DFT results

YNiSi (P-6m2) by r2SCAN meta-GGA (remark: doubtful: it relaxed to a cell whose proportions differ from the given one's by over 8%) → density of states within about 0.2 eV of the Fermi energy 0.806 states/eV per atom, Fermi-surface average of v_F 4.278 10⁵ m/s, arithmetic mean of the Voigt and Reuss shear moduli 45.10 GPa, Hill-averaged Young's modulus 119.3 GPa, elastic stiffness c11 192.2 GPa, elastic stiffness c12 104.9 GPa
In3AlNSb3 (Amm2) by HSE06 hybrid DFT → density of states within about 0.2 eV of the Fermi energy 0.151 states/eV per atom
SrMgZnGa2 (I-4m2), ε_biax = +1.5% in the (110) plane, all other strains zero by DFT (PBEsol) → density of states within about 0.2 eV of the Fermi energy 0.437 states/eV per atom, energy relative to the unstrained structure 3.483 meV per atom, average in-plane stress (tensile positive) 1.682 GPa
YCo3B2 (P6/mmm), lattice parameters set to ScCo3B2 values by DFT (PBEsol) → density of states within about 0.2 eV of the Fermi energy 0.532 states/eV per atom, maximum atom-resolved spin moment 0.000 μB, bare in-plane plasma frequency ω_p,ab 2.585 eV, basal-plane ρλ 29.77 10⁻¹⁶ Ω m²